Relaxed structures from a DFT study of the Ga vacancy at the Ga core of the 30° Shockley partial in GaSb (F-43m)

They can include metastable forms and reference structures, such as a clean host or a free molecule. Learned potentials proposed many of the starting structures, and made any amorphous part.

The defect in the dipole's cell (Ga287Sb288, charge -3), relaxed in r2SCAN:
575
Lattice="23.1983 -21.2788 1.0439 21.9976 21.2788 -0.9209 0 0 17.3492" pbc="T T T"
Sb 13.518 10.185 -0.387
Ga 16.037 11.074 -0.254
Ga 31.081 11.057 -0.314
Sb 18.609 6.636 -0.186
Ga 28.634 7.502 -0.205
Sb 21.088 10.168 -0.174
Sb 28.595 10.154 -0.219
Ga 23.594 11.046 -0.166
Sb 16.058 13.742 -0.25
Ga 18.581 14.613 -0.162
Ga 26.092 14.587 -0.167
Sb 23.72 3.082 -0.05
Ga 18.681 3.981 -0.098
Ga 26.213 3.963 -0.077
Sb 26.139 6.618 -0.148
Ga 21.118 7.511 -0.148
Sb 23.593 13.703 -0.14
Sb 26.118 17.242 -0.095
Sb 18.641 17.272 -0.093
Ga 21.162 18.161 -0.05
Sb 21.359 -0.451 0.093
Ga 16.467 0.449 0.084
Ga 23.853 0.429 0.075
Sb 19.009 -3.987 0.24
Ga 21.504 -3.102 0.207
Sb 14.023 -0.485 0.18
Ga 14.041 -3.144 0.324
Ga 29.057 -3.106 0.28
Sb 31.691 -7.504 0.435
Sb 34.211 -3.876 0.436
Ga 11.61 -6.823 0.504
Ga 34.207 -6.552 0.543
Sb 11.627 -4.211 0.515
Sb 9.081 -7.589 0.638
Ga 6.607 -3.133 0.768
Ga 36.749 -3.014 0.894
Sb 6.645 -0.458 0.924
Ga 4.208 0.477 1.02
Sb 44.53 -0.448 1.126
Ga 42.029 0.447 1.146
Sb 36.889 -0.356 1.296
Sb 4.554 3.116 1.267
Ga 7.11 3.981 1.341
Sb 7.178 6.644 1.461
Ga 37.29 4.038 1.579
Sb 37.342 6.684 1.639
Ga 9.716 7.502 1.683
Sb 12.368 3.038 1.844
Sb 34.797 3.229 1.801
Ga 32.358 7.572 1.806
Sb 32.339 10.209 1.837
Ga 12.255 11.102 1.756
Sb 14.812 6.633 1.872
Sb 17.311 10.181 1.927
Sb 10.363 -0.67 2.017
Ga 14.868 3.972 1.982
Ga 29.962 3.973 2.015
Sb 22.381 6.623 2.031
Sb 29.889 6.632 1.957
Ga 17.328 7.52 1.965
Ga 24.883 7.5 2.021
Sb 24.845 10.156 2.001
Ga 27.343 11.036 1.959
Ga 19.825 11.058 1.99
Sb 19.836 13.718 2.009
Sb 27.332 13.687 1.983
Ga 22.346 14.599 2.036
Sb 19.955 3.091 2.095
Sb 27.474 3.087 2.098
Ga 22.456 3.968 2.108
Sb 22.395 17.257 2.11
Ga 24.902 18.152 2.099
Sb 32.476 -0.437 2.18
Ga 27.608 0.432 2.227
Sb 20.233 -18.172 2.338
Ga 22.739 -17.275 2.311
Sb 25.124 -0.458 2.254
Sb 17.625 -0.448 2.312
Ga 12.739 0.439 2.297
Ga 20.116 0.442 2.268
Sb 22.821 -14.618 2.408
Ga 25.334 -13.732 2.423
Ga 22.828 -6.644 2.444
Sb 22.771 -3.991 2.385
Ga 17.759 -3.101 2.411
Ga 25.273 -3.111 2.393
Ga 17.833 -13.714 2.477
Sb 17.847 -11.064 2.515
Sb 25.363 -11.074 2.461
Ga 20.345 -10.18 2.465
Ga 27.88 -10.192 2.512
Sb 20.327 -7.527 2.459
Sb 27.876 -7.533 2.494
Ga 15.316 -6.659 2.545
Sb 15.278 -4.008 2.5
Sb 30.355 -3.981 2.489
Ga 32.866 -3.046 2.546
Ga 30.391 -6.638 2.577
Ga 10.336 -3.257 2.622
Ga 34.783 0.707 2.622
Sb 32.942 -11.098 2.677
Ga 12.846 -10.213 2.661
Sb 12.834 -7.572 2.699
Sb 35.476 -7.499 2.74
Ga 7.827 -6.717 2.825
Sb 7.841 -4.075 2.883
Ga 38.006 -6.642 2.961
Sb 38.057 -3.981 3.028
Ga 8.095 0.455 2.989
Ga 40.602 -3.12 3.137
Sb 3.031 -0.459 3.186
Ga 0.552 0.454 3.225
Sb 40.866 -0.463 3.338
Ga 38.397 0.407 3.387
Sb 8.42 3.071 3.497
Sb 38.525 3.091 3.692
Ga 36.109 7.558 3.83
Ga 10.991 3.879 3.939
Sb 10.992 6.571 3.884
Ga 33.631 4.168 3.982
Sb 33.589 6.777 3.984
Ga 13.511 7.5 4.014
Sb 13.518 10.179 3.951
Ga 31.092 11.061 4.029
Ga 28.64 7.514 4.129
Sb 28.6 10.167 4.12
Ga 16.04 11.061 4.086
Sb 16.063 13.726 4.098
Sb 16.16 3.091 4.195
Sb 31.214 3.09 4.181
Ga 18.673 3.973 4.244
Sb 18.602 6.631 4.153
Sb 26.146 6.623 4.192
Ga 21.113 7.51 4.19
Sb 21.087 10.169 4.163
Ga 23.594 11.05 4.171
Sb 23.601 13.709 4.194
Ga 18.584 14.599 4.184
Ga 26.105 14.595 4.169
Sb 26.151 17.255 4.239
Sb 23.727 3.085 4.289
Ga 26.219 3.967 4.261
Sb 18.64 17.257 4.262
Ga 21.157 18.151 4.296
Sb 21.403 -0.451 4.431
Sb 28.82 -0.455 4.44
Ga 23.889 0.434 4.421
Ga 31.293 0.41 4.38
Sb 23.981 -18.165 4.468
Ga 19.006 -17.273 4.532
Ga 26.503 -17.269 4.489
Ga 21.515 -3.104 4.548
Ga 16.304 0.448 4.452
Sb 19.076 -14.615 4.623
Sb 26.589 -14.611 4.592
Ga 21.575 -13.726 4.588
Sb 21.596 -11.069 4.629
Ga 24.103 -10.186 4.628
Sb 24.09 -7.529 4.62
Ga 26.601 -6.652 4.65
Ga 19.076 -6.644 4.632
Sb 19.023 -3.992 4.577
Sb 26.549 -3.997 4.582
Ga 29.057 -3.102 4.624
Sb 13.805 -0.48 4.571
Ga 29.116 -13.73 4.665
Sb 29.155 -11.065 4.692
Ga 16.603 -10.182 4.697
Sb 16.584 -7.534 4.697
Ga 14.015 -3.124 4.666
Sb 14.118 -11.086 4.791
Ga 31.683 -10.178 4.821
Sb 31.699 -7.502 4.767
Sb 34.247 -3.878 4.777
Ga 11.546 -6.645 4.854
Ga 34.221 -6.562 4.873
Sb 11.524 -3.977 4.869
Sb 9.072 -7.572 4.982
Ga 6.664 -3.146 5.099
Ga 34.897 0.705 5.146
Ga 36.82 -3.085 5.211
Sb 6.899 -0.481 5.202
Ga 4.395 0.451 5.314
Sb 44.52 -0.46 5.506
Sb 37.198 -0.459 5.591
Ga 42.052 0.453 5.554
Sb 4.575 3.107 5.595
Ga 7.119 3.974 5.662
Sb 7.186 6.64 5.788
Ga 37.348 4.067 5.886
Sb 37.364 6.704 5.977
Ga 9.722 7.499 6.016
Sb 34.884 3.2 6.072
Ga 12.255 11.099 6.093
Sb 12.328 3.024 6.197
Sb 14.8 6.62 6.216
Ga 32.357 7.577 6.186
Sb 32.34 10.212 6.192
Ga 14.845 3.953 6.329
Ga 29.959 3.976 6.334
Sb 29.888 6.634 6.296
Ga 17.319 7.509 6.305
Sb 17.31 10.171 6.267
Sb 24.842 10.155 6.338
Ga 27.34 11.032 6.3
Ga 19.825 11.051 6.329
Sb 27.324 13.682 6.329
Sb 19.96 3.092 6.431
Sb 27.475 3.085 6.442
Ga 22.459 3.97 6.446
Sb 22.381 6.625 6.368
Ga 24.883 7.501 6.358
Sb 19.843 13.709 6.35
Ga 22.352 14.597 6.372
Sb 22.406 17.255 6.446
Ga 24.912 18.157 6.427
Sb 32.781 -0.367 6.479
Sb 17.652 -0.453 6.587
Sb 25.128 -0.456 6.622
Ga 20.135 0.443 6.575
Ga 27.615 0.432 6.611
Sb 20.243 -18.163 6.682
Ga 22.747 -17.266 6.654
Sb 22.824 -14.609 6.747
Sb 22.778 -3.987 6.729
Ga 17.76 -3.105 6.736
Ga 25.282 -3.109 6.737
Ga 17.856 -13.704 6.811
Ga 25.335 -13.719 6.762
Sb 25.37 -11.061 6.798
Ga 20.353 -10.174 6.807
Sb 20.33 -7.521 6.803
Sb 27.892 -7.517 6.83
Ga 22.833 -6.641 6.786
Sb 15.28 -4.014 6.819
Sb 30.386 -3.956 6.82
Ga 12.579 0.431 6.792
Sb 17.856 -11.055 6.855
Ga 27.888 -10.179 6.851
Ga 15.322 -6.664 6.87
Ga 30.413 -6.621 6.911
Ga 32.901 -3.01 6.869
Sb 32.943 -11.1 7.014
Ga 12.85 -10.222 6.96
Sb 12.839 -7.582 6.962
Sb 35.474 -7.501 7.081
Ga 10.303 -3.249 7.146
Ga 7.818 -6.726 7.177
Ga 38.009 -6.662 7.31
Sb 7.815 -4.086 7.259
Sb 38.062 -4.003 7.389
Ga 40.6 -3.123 7.49
Sb 3.092 -0.452 7.462
Ga 0.614 0.456 7.536
Ga 7.923 0.478 7.491
Sb 40.834 -0.459 7.722
Sb 10.286 -0.66 7.76
Ga 38.377 0.491 7.778
Sb 8.381 3.088 7.849
Sb 38.529 3.142 8.039
Sb 10.983 6.577 8.226
Ga 36.12 7.57 8.173
Ga 10.969 3.888 8.29
Ga 33.655 4.029 8.291
Sb 33.632 6.681 8.312
Sb 13.516 10.183 8.29
Ga 13.503 7.505 8.354
Ga 16.041 11.057 8.426
Ga 31.082 11.053 8.378
Sb 16.068 13.72 8.444
Sb 16.176 3.087 8.528
Sb 31.202 3.116 8.524
Sb 18.606 6.638 8.491
Sb 26.139 6.619 8.532
Ga 21.115 7.513 8.528
Ga 28.635 7.499 8.474
Sb 21.086 10.169 8.504
Sb 28.595 10.152 8.458
Ga 23.591 11.047 8.511
Sb 23.59 13.704 8.538
Ga 18.588 14.599 8.521
Ga 26.09 14.588 8.51
Sb 23.725 3.082 8.629
Ga 18.677 3.983 8.578
Ga 26.219 3.964 8.605
Sb 26.116 17.244 8.584
Sb 18.652 17.257 8.605
Ga 21.172 18.154 8.634
Ga 31.479 0.475 8.668
Sb 23.993 -18.162 8.805
Ga 26.514 -17.268 8.819
Sb 21.368 -0.448 8.78
Sb 28.97 -0.445 8.757
Ga 16.46 0.45 8.76
Ga 23.867 0.43 8.777
Ga 19.029 -17.265 8.881
Sb 26.594 -14.61 8.922
Ga 21.582 -13.721 8.929
Sb 19.011 -3.985 8.916
Sb 26.575 -3.981 8.92
Ga 21.507 -3.1 8.886
Sb 14.017 -0.485 8.855
Sb 19.082 -14.608 8.966
Ga 29.123 -13.738 8.997
Sb 21.605 -11.064 8.968
Sb 29.157 -11.07 9.028
Ga 16.596 -10.182 9.036
Ga 24.112 -10.179 8.968
Sb 16.571 -7.532 9.037
Sb 24.104 -7.522 8.957
Ga 19.065 -6.639 8.971
Ga 26.617 -6.639 8.986
Ga 14.038 -3.144 8.999
Ga 29.094 -3.099 8.967
Sb 14.098 -11.06 9.13
Sb 31.696 -7.502 9.108
Sb 34.225 -3.883 9.119
Ga 31.681 -10.179 9.158
Ga 11.608 -6.822 9.179
Ga 34.216 -6.569 9.218
Sb 11.624 -4.21 9.189
Sb 9.08 -7.591 9.32
Ga 6.604 -3.131 9.445
Ga 36.785 -3.115 9.556
Sb 6.639 -0.457 9.603
Ga 4.201 0.477 9.704
Sb 44.583 -0.459 9.833
Sb 37.152 -0.469 9.925
Ga 42.106 0.45 9.895
Sb 4.55 3.117 9.944
Ga 7.107 3.981 10.016
Sb 7.176 6.643 10.137
Ga 37.378 4.057 10.274
Sb 37.366 6.699 10.321
Ga 9.714 7.501 10.358
Ga 12.252 11.104 10.432
Ga 34.918 0.694 10.544
Sb 12.366 3.039 10.52
Sb 34.867 3.296 10.525
Sb 14.809 6.634 10.548
Ga 32.382 7.531 10.512
Sb 32.349 10.18 10.517
Sb 29.898 6.629 10.635
Ga 17.325 7.52 10.645
Sb 17.309 10.18 10.612
Ga 27.342 11.035 10.634
Sb 10.359 -0.668 10.689
Ga 14.865 3.973 10.658
Ga 29.97 3.973 10.72
Sb 22.378 6.625 10.706
Ga 24.88 7.502 10.698
Sb 24.844 10.157 10.676
Ga 19.823 11.057 10.67
Sb 19.836 13.715 10.696
Sb 27.331 13.686 10.658
Ga 22.345 14.598 10.717
Sb 19.953 3.092 10.769
Sb 27.487 3.08 10.777
Ga 22.454 3.97 10.783
Sb 22.395 17.255 10.798
Ga 24.901 18.151 10.78
Sb 25.191 -0.449 10.935
Ga 20.107 0.443 10.942
Ga 27.707 0.429 10.933
Sb 20.25 -18.164 11.033
Ga 22.752 -17.268 10.994
Sb 17.618 -0.449 10.985
Sb 32.618 -0.434 10.981
Ga 12.734 0.439 10.972
Sb 22.828 -14.611 11.088
Ga 25.34 -13.725 11.099
Sb 25.371 -11.066 11.137
Ga 20.354 -10.173 11.141
Sb 20.335 -7.52 11.133
Ga 22.838 -6.637 11.119
Sb 22.785 -3.983 11.058
Ga 17.756 -3.101 11.085
Ga 25.29 -3.103 11.07
Ga 17.857 -13.703 11.156
Sb 17.857 -11.055 11.19
Ga 27.887 -10.183 11.188
Sb 27.888 -7.522 11.17
Ga 15.315 -6.662 11.219
Sb 15.275 -4.01 11.173
Sb 30.386 -3.966 11.176
Ga 12.848 -10.218 11.334
Ga 30.407 -6.629 11.256
Ga 10.335 -3.256 11.297
Ga 32.926 -3.086 11.275
Sb 32.94 -11.098 11.353
Sb 12.833 -7.576 11.371
Sb 35.469 -7.496 11.429
Ga 7.825 -6.715 11.502
Ga 38.002 -6.65 11.646
Sb 7.84 -4.073 11.559
Sb 38.041 -3.994 11.743
Ga 8.094 0.457 11.664
Ga 40.584 -3.123 11.817
Sb 3.038 -0.46 11.88
Ga 0.561 0.453 11.939
Sb 40.833 -0.463 12.029
Ga 38.358 0.418 12.231
Sb 8.42 3.073 12.171
Sb 38.523 3.111 12.427
Ga 36.115 7.557 12.519
Ga 10.99 3.88 12.615
Sb 10.991 6.573 12.559
Sb 13.515 10.184 12.628
Sb 33.623 6.695 12.674
Ga 13.509 7.504 12.69
Ga 31.096 11.052 12.701
Ga 33.678 4.061 12.833
Sb 18.6 6.631 12.83
Ga 28.642 7.511 12.809
Sb 21.087 10.168 12.84
Sb 28.601 10.163 12.791
Ga 23.594 11.049 12.847
Ga 16.034 11.072 12.769
Sb 16.052 13.739 12.79
Ga 26.106 14.594 12.844
Sb 16.158 3.091 12.869
Sb 31.22 3.097 12.884
Ga 18.671 3.973 12.919
Ga 26.221 3.965 12.937
Sb 26.148 6.621 12.862
Ga 21.111 7.51 12.866
Sb 23.602 13.708 12.872
Ga 18.574 14.61 12.864
Sb 18.621 17.268 12.949
Sb 26.154 17.253 12.916
Sb 23.728 3.085 12.958
Ga 21.142 18.154 12.976
Sb 21.407 -0.451 13.092
Sb 28.971 -0.437 13.139
Ga 16.299 0.447 13.125
Ga 23.895 0.433 13.076
Sb 23.982 -18.164 13.155
Ga 19.003 -17.267 13.224
Ga 26.504 -17.268 13.168
Sb 19.023 -3.992 13.248
Ga 21.516 -3.103 13.218
Sb 13.801 -0.482 13.244
Sb 19.079 -14.609 13.309
Sb 26.588 -14.611 13.27
Ga 21.577 -13.721 13.267
Ga 29.114 -13.731 13.34
Sb 21.6 -11.063 13.306
Ga 24.107 -10.179 13.304
Sb 24.098 -7.522 13.294
Ga 19.077 -6.644 13.305
Ga 26.611 -6.641 13.326
Sb 26.567 -3.983 13.255
Ga 14.014 -3.126 13.34
Ga 29.081 -3.093 13.317
Ga 31.491 0.454 13.268
Sb 29.153 -11.067 13.369
Ga 16.603 -10.185 13.373
Sb 16.584 -7.536 13.37
Sb 14.116 -11.088 13.463
Ga 31.678 -10.179 13.497
Sb 31.693 -7.505 13.451
Ga 11.546 -6.648 13.527
Sb 11.524 -3.979 13.542
Sb 34.246 -3.875 13.518
Ga 34.204 -6.548 13.561
Sb 9.073 -7.579 13.652
Ga 6.665 -3.144 13.774
Ga 36.8 -2.922 13.868
Sb 6.908 -0.48 13.88
Ga 4.407 0.451 13.997
Sb 36.647 -0.259 14.1
Sb 44.476 -0.457 14.198
Ga 41.987 0.443 14.267
Sb 4.579 3.108 14.272
Ga 7.122 3.975 14.338
Sb 7.188 6.641 14.463
Ga 37.2 4.063 14.594
Sb 37.348 6.698 14.665
Ga 9.722 7.502 14.691
Sb 34.874 2.868 14.817
Ga 12.254 11.107 14.769
Sb 12.33 3.023 14.871
Sb 14.8 6.621 14.89
Ga 32.372 7.555 14.858
Sb 17.308 10.175 14.943
Sb 32.344 10.195 14.856
Ga 14.847 3.954 15.004
Ga 29.956 3.977 15.045
Sb 22.382 6.623 15.039
Sb 29.891 6.633 14.97
Ga 17.319 7.512 14.981
Ga 24.883 7.499 15.03
Sb 24.844 10.153 15.011
Ga 27.342 11.03 14.972
Ga 19.823 11.054 15.004
Sb 19.84 13.713 15.024
Sb 27.327 13.68 15.001
Ga 22.35 14.598 15.047
Sb 19.96 3.09 15.102
Sb 27.471 3.082 15.112
Ga 22.459 3.969 15.116
Sb 22.403 17.256 15.119
Ga 24.911 18.156 15.101
Ga 20.134 0.441 15.237
Ga 27.613 0.425 15.248
Ga 22.734 -17.271 15.336
Sb 17.651 -0.454 15.256
Sb 25.125 -0.458 15.269
Sb 33.023 -0.262 15.349
Sb 20.229 -18.171 15.371
Sb 22.817 -14.614 15.427
Ga 25.328 -13.723 15.438
Sb 22.775 -3.989 15.399
Ga 17.76 -3.106 15.408
Ga 25.278 -3.111 15.405
Ga 17.837 -13.708 15.493
Sb 17.851 -11.058 15.532
Sb 25.364 -11.066 15.474
Ga 20.347 -10.175 15.481
Ga 27.881 -10.184 15.527
Sb 20.328 -7.522 15.477
Sb 27.884 -7.525 15.508
Ga 15.322 -6.666 15.544
Ga 22.83 -6.642 15.459
Sb 15.28 -4.015 15.493
Sb 30.385 -3.963 15.507
Ga 12.583 0.43 15.468
Ga 12.848 -10.224 15.635
Sb 12.838 -7.584 15.635
Ga 30.4 -6.621 15.591
Ga 32.857 -2.907 15.573
Sb 32.942 -11.098 15.689
Sb 35.465 -7.495 15.759
Ga 7.82 -6.726 15.845
Ga 10.306 -3.251 15.82
Sb 7.818 -4.087 15.931
Ga 37.981 -6.597 15.981
Sb 38.01 -3.928 16.052
Sb 3.088 -0.453 16.134
Ga 40.552 -3.088 16.16
Ga 0.607 0.452 16.204
Ga 7.933 0.48 16.167
Ga 38.041 0.483 16.332
Sb 10.293 -0.662 16.438
Sb 40.606 -0.418 16.372
Sb 8.385 3.09 16.524
Sb 38.465 3.127 16.705
Ga 36.09 7.574 16.848
Ga 33.672 4.007 16.881
Sb 10.985 6.578 16.9
Ga 10.973 3.889 16.963
Sb 33.614 6.664 16.997
Ga 13.506 7.506 17.027
Ga 31.348 0.413 17.246
Sb 16.179 3.087 17.202
Sb 31.203 3.09 17.2
Sb 28.865 -0.458 17.428
Sb 23.993 -18.166 17.479
Ga 26.514 -17.269 17.493
Ga 18.97 -17.282 17.553
Sb 19.062 -14.621 17.642
Sb 26.593 -14.612 17.597
Ga 21.563 -13.731 17.604
Sb 21.594 -11.074 17.642
Ga 24.1 -10.189 17.643
Sb 24.09 -7.533 17.632
Ga 19.063 -6.64 17.645
Sb 26.549 -3.997 17.594
Ga 29.122 -13.74 17.672
Sb 29.155 -11.073 17.702
Ga 16.59 -10.183 17.711
Sb 16.569 -7.532 17.712
Ga 26.6 -6.652 17.661
Sb 14.092 -11.058 17.808
Ga 31.678 -10.178 17.833
